{"compound": "tetragonal Fe7SnN2", "space_group": "P4/mmm, tetragonal", "system": "(1 0 1) facet, top layer FeSn, then Fe2N and, on the other side, top layer Fe2N, then 2 Fe", "method": "r2SCAN", "average surface energy [J m⁻²]": 1.55, "azimuthally averaged mean surface stress (tensile > 0) [N/m]": 1.6}
{"compound": "ZrS2", "space_group": "R-3m", "system": "(0001) surface, ending in S over Zr, S and S", "method": "r²SCAN+rVV10", "surface relaxation Δz of the outer S atoms (relative to the slab center, outward positive) [Å]": 0.00}
{"compound": "rhombohedral FeF3", "space_group": "R-3c", "system": "(11-20) surface, ending in 2 F over F, from the bulk band edges", "method": "r²SCAN+U", "E_vac − E_CBM [eV]": 7.0}
{"compound": "6-manganese tetraphosphide", "space_group": "P-1, triclinic", "system": "(0 0 1) facet, top layer P, then P and Mn, from the bulk band edges", "method": "r2SCAN", "E_vac − E_CBM [eV]": 4.8}
{"compound": "Cu2MgSiSeS3", "space_group": "Pmn2_1, orthorhombic", "system": "random solid solution", "method": "r2SCAN", "mean atomic volume [Å^3/atom]": 19}
{"compound": "BaZn(BO3)F", "space_group": "P-6", "system": "interstitial H, in the growth that favours it most", "method": "r²SCAN with HSE06 band edges", "formation energy with the Fermi level at midgap [eV]": 1.19}
{"compound": "Bi12SnO20", "space_group": "I23", "system": "Sn on Bi's site", "method": "r²SCAN with HSE06 band edges", "transition level (1+/1−) above E_v [eV]": 2.13, "transition level (1+/1−) below E_c [eV]": 1.38}
{"compound": "rhombohedral NiFe(PO4)2", "space_group": "R3, rhombohedral", "system": "(01-12) facet, top layer 2 Ni, then O and, on the other side, top layer 2 O, then O", "method": "r2SCAN", "average surface energy [J m⁻²]": 0.57, "azimuthally averaged mean surface stress (tensile > 0) [N/m]": -0.1}
{"compound": "diamond cubic silicon", "system": "pair made of a substitutional Sn dopant and a substitutional Al dopant", "method": "HSE06", "spin magnetic moment in the -1 charge state [μB]": 0}
{"compound": "langasite-type La3Ga5SnO14", "method": "r²SCAN with HSE06 band edges", "remark": "By its imaginary polar vibration the perfect crystal would distort at 0 K, and these numbers are for the undistorted form", "p-type limit of E_F − E_V [eV]": 1.80, "n-type doping limit (E_CBM − E_F) [eV]": 1.32}
{"compound": "tetragonal Nb5Ge3", "system": "(1 1 0) facet, top layer a half-occupied layer of Ge, then 2 Nb", "method": "r2SCAN", "surface formation energy [J m⁻²]": 2.2}
{"compound": "monoclinic PtGaTe4", "space_group": "C2/m, monoclinic", "method": "r²SCAN+rVV10", "monolayer work function [eV]": 5.15, "layer thickness between outermost atomic planes [Å]": 3.34, "bulk layer spacing d [Å]": 5.48, "nearest atom-pair distance across the interlayer gap [Å]": 3.36}
{"compound": "orthorhombic ErCoSi", "space_group": "Pnma, orthorhombic", "system": "(1 0 0) facet, top layer Er, then Co", "method": "r2SCAN", "half the trace of the surface stress tensor (tensile positive) [N/m]": 2.0}
{"compound": "ZnBeGe2N4", "space_group": "I-4", "system": "Al on Ge's site, site 2d at 0 0.5 0.75", "method": "r²SCAN with HSE06 band edges", "remark": "further charges may be stable", "acceptor level (0/1−) above E_v [eV]": 0.43, "acceptor level (0/1−) below E_c [eV]": 3.39}
{"compound": "orthorhombic Ag2CdSnSe2S2", "space_group": "Fmm2, orthorhombic", "system": "neutral missing Cd atom, Cd-rich limit", "method": "r²SCAN+rVV10", "defect formation enthalpy ΔH_f [eV]": 2.5}
{"compound": "zinc-blende cadmium telluride", "space_group": "F-43m, cubic", "system": "Te-vacancy-assisted migration of Te-site P, singly positive", "method": "r2SCAN", "barrier to long-range migration in three dimensions [eV]": 1.83, "peak energy of the highest guest-atom jump [eV]": 1.83}
{"compound": "Pd2Si", "space_group": "P4/nmm", "system": "(001) surface, ending in Pd over Si", "measured": "Pd2Si (P-62m): work function = 5.1 eV (approximate mid-value of reported values)", "method": "r2SCAN", "work function φ [eV]": 4.4}
{"compound": "α-Si3N4", "space_group": "P31c", "system": "As on Si's site, site 6c at 0.08 0.51 0", "method": "r²SCAN with HSE06 band edges", "remark": "further charges may be stable", "transition level (1+/1−) above E_v [eV]": 3.40, "transition level (1+/1−) below E_c [eV]": 2.73, "transition level (1−/3−) above E_v [eV]": 5.21, "transition level (1−/3−) below E_c [eV]": 0.93}
{"compound": "monoclinic ZnSbN", "space_group": "Cm, monoclinic", "system": "(0 0 1) facet, top layer N, then N and Sb", "method": "r²SCAN+rVV10", "work function φ [eV]": 4.6}
{"compound": "thortveitite-type scandium pyrogermanate", "system": "(1 1 0) facet, top layer 2 O, then Sc, from the bulk band edges", "method": "r2SCAN", "VBM depth below vacuum [eV]": 8.0}
{"compound": "orthorhombic Cu2AlS3", "space_group": "Imm2, orthorhombic", "system": "(0 3 1) facet, top layer 3 S, then Cu2Al", "method": "r2SCAN", "work function φ [eV]": 6.5}
{"compound": "orthorhombic Sr5Al2Sb6", "space_group": "Pnma, orthorhombic", "system": "Ge atom occupying a Sb lattice site, crystallographic site 8d, x/a = 0.17, y/b = 0.56, z/c = 0.17", "method": "HSE06", "remark": "further charges may be stable", "acceptor level (0/1−) above E_v [eV]": 0.20, "acceptor level (0/1−) below E_c [eV]": 1.10}
{"compound": "4H-silicon carbide", "system": "N diffusing interstitially, singly negative", "method": "RPA+ on r²SCAN's orbitals", "remark": "this method missed its lab check", "ΔE_m for migration in the (0 0 1) plane [eV]": 2.52}
{"compound": "triclinic Ba10Cu5O17", "space_group": "P-1, triclinic", "method": "r2SCAN", "net magnetic moment μ [μ_B/atom]": 0.0}